Relaxed structures from a DFT study of B on Si's site next to a vacancy of O in HfSiO4 (I41/amd)

They can include metastable forms, forms that only their symmetry keeps from distorting, and reference structures, such as a clean host or a free molecule. Many lattices were held, and may come from another functional. Learned potentials proposed many of the starting structures, and made any amorphous part.

A supercell with the defect (1 B, 30 Hf, 119 O and 29 Si atoms, net moment 1 μB), relaxed in HSE06:
179
Lattice="9.8718 3.2906 8.9562 3.2906 -9.8718 -8.9562 -3.2906 9.8718 -8.9562" pbc="T T T"
O 0.003 0.432 -16.754
Si 0.003 1.646 -15.674
O 1.234 -1.649 -15.26
O 1.218 1.646 -14.595
Hf 3.295 1.644 -14.179
O 3.304 -0.436 -13.777
O -0.005 3.723 -13.101
Si 3.302 -1.645 -12.691
Hf 0 1.645 -12.689
O 2.075 -4.941 -12.275
O 2.077 1.641 -12.279
O 4.504 1.644 -12.267
O 2.086 -1.643 -11.608
O 4.516 -1.622 -11.619
Si 3.293 -4.933 -11.2
Si 3.286 1.643 -11.193
Hf -0.005 4.938 -11.196
O 0.001 0.43 -10.783
O 6.585 0.437 -10.829
O -0.002 2.858 -10.784
O 6.586 2.863 -10.777
O 3.294 -6.147 -10.118
O 3.289 -3.717 -10.121
O 3.284 0.43 -10.112
O 3.286 2.857 -10.114
Hf 3.295 -8.224 -9.701
Hf 3.294 -1.644 -9.702
Si -0.003 1.644 -9.702
Si 6.588 1.635 -9.709
Hf 3.288 4.936 -9.709
O 1.213 -1.649 -9.285
O 5.364 -1.636 -9.296
O -1.216 4.936 -9.292
O 1.212 4.931 -9.293
O 5.369 4.932 -9.294
O 5.365 -4.913 -8.641
O 1.21 1.641 -8.619
O 5.371 1.627 -8.632
O 7.802 1.63 -8.63
O -1.201 8.227 -8.613
Hf 3.279 -4.934 -8.212
Si 6.58 -1.642 -8.219
Hf 3.291 1.637 -8.211
Si -0.001 4.934 -8.211
Si 6.582 4.933 -8.211
O 3.292 -7.012 -7.8
O 3.289 -2.86 -7.797
O 3.289 -0.433 -7.796
O 3.293 3.705 -7.798
O 3.291 6.124 -7.82
O 6.578 -2.855 -7.135
O 6.582 -0.433 -7.13
O 0 3.72 -7.13
O 6.582 3.716 -7.134
O 0.002 6.146 -7.127
O 6.579 6.143 -7.125
Hf 6.573 -4.93 -6.729
Si 3.289 -1.647 -6.715
Hf 0 1.642 -6.716
Hf 6.589 1.639 -6.719
Si 3.291 4.923 -6.73
Hf 0.043 8.217 -6.692
O 2.059 -4.938 -6.304
O 4.493 -4.935 -6.312
O 2.078 1.646 -6.303
O 4.509 1.647 -6.307
O 8.672 1.645 -6.308
O 2.159 8.118 -6.247
O 4.425 8.117 -6.247
O 2.075 -1.645 -5.635
O 4.503 -1.642 -5.633
O 8.658 -1.645 -5.636
O 2.081 4.947 -5.643
O 4.502 4.948 -5.642
O 8.661 4.935 -5.637
B 3.292 7.837 -5.483
Si 3.277 -4.934 -5.227
Hf 6.581 -1.645 -5.226
Si 9.888 1.645 -5.227
Si 3.295 1.66 -5.223
Hf -0.006 4.934 -5.227
Hf 6.587 4.931 -5.225
O 6.582 -6.15 -4.817
O 6.577 -3.723 -4.819
O -0.005 0.43 -4.81
O 6.588 0.432 -4.814
O 0.002 2.858 -4.813
O 6.586 2.857 -4.815
O -0.006 7.007 -4.808
O 6.589 7.005 -4.806
O 3.292 7.174 -4.264
O 3.294 2.884 -4.151
O 3.285 -3.72 -4.143
O 9.867 -3.713 -4.143
O 3.293 0.447 -4.138
O 9.879 0.433 -4.141
O 9.881 2.859 -4.145
Hf 3.29 4.979 -3.766
Si 6.578 -4.936 -3.737
Hf 3.296 -1.638 -3.727
Hf 9.868 -1.64 -3.728
Si 0 1.645 -3.73
Si 6.587 1.645 -3.73
Si 6.57 8.225 -3.734
O 1.219 -1.647 -3.318
O 5.37 -1.643 -3.319
O 7.794 -1.644 -3.319
O 1.214 4.949 -3.331
O 5.364 4.943 -3.329
O 7.793 4.924 -3.319
O 5.365 -4.937 -2.655
O 7.793 -4.936 -2.655
O 1.215 1.648 -2.65
O 5.371 1.649 -2.651
O 5.356 8.249 -2.662
O 7.786 8.228 -2.652
O 7.8 1.647 -2.649
Hf 3.29 8.241 -2.279
Hf 9.87 -4.924 -2.237
Si 6.582 -1.644 -2.233
Hf 9.877 1.646 -2.237
Hf 3.295 1.66 -2.24
Si 6.576 4.932 -2.24
O 3.289 6.158 -1.888
O 3.304 -2.855 -1.819
O 9.859 -2.855 -1.818
O 3.303 -0.427 -1.819
O 9.863 -0.431 -1.817
O 3.288 3.737 -1.844
O 6.582 -2.86 -1.158
O 6.583 -0.43 -1.154
O 6.574 3.72 -1.153
O 6.577 6.15 -1.165
O 6.594 10.304 -1.153
Si 3.286 4.956 -0.773
Si 3.303 -1.64 -0.735
Si 9.864 -1.643 -0.732
Hf 6.584 1.638 -0.739
Hf 6.575 8.227 -0.747
O 11.087 -4.932 -0.334
O 2.082 1.649 -0.332
O 8.657 1.645 -0.331
O 4.509 1.651 -0.335
O 4.505 8.235 -0.34
O 11.08 -1.648 0.341
O 8.654 4.931 0.334
O 4.498 4.956 0.315
O 4.513 -1.643 0.36
O 8.654 -1.645 0.362
Si 3.298 1.644 0.748
Hf 6.576 4.927 0.746
Hf 6.599 11.515 0.75
Hf 6.583 -1.656 0.778
Si 9.869 1.638 0.752
O 6.583 0.413 1.17
O 6.58 2.841 1.185
O 6.579 7.008 1.155
O 6.585 9.437 1.159
O 3.311 0.429 1.83
O 9.855 0.422 1.833
O 3.299 2.86 1.826
O 9.864 2.851 1.835
Si 6.58 8.222 2.238
Hf 9.833 -1.657 2.266
Si 6.583 1.613 2.262
O 5.362 4.941 2.643
O 7.792 4.943 2.65
O 5.374 1.603 3.35
O 7.794 8.222 3.319
O 7.79 1.601 3.352
Hf 9.871 1.641 3.738
Si 6.575 4.95 3.726
O 9.859 -0.438 4.137
O 6.578 3.737 4.808
Hf 6.583 1.687 5.256
O 8.663 1.643 5.648
O 8.657 4.938 6.306
Si 9.882 1.646 6.723
O 9.882 2.861 7.801
